First-principles data

crystal; symmetry; functional; result
zinc-blende ScN; F4̄3m, #216; r2SCAN meta-GGA; magnetic moment 0.00 μB/atom
PaZrSb; I4/mmm; r²SCAN+rVV10; "density 9.86 g/cm³; energy above competing phases 176 meV/atom; cohesive energy 5.69 eV/atom; states at Fermi level 1.57 per eV per atom"
Sr3Sc2O5Cl2; I4/mmm; r²SCAN+rVV10; magnetic moment 0.00 μB/atom
Rb₅TeCl₃; Cmcm, #63; r²SCAN+rVV10; magnetic moment 0.00 μB/atom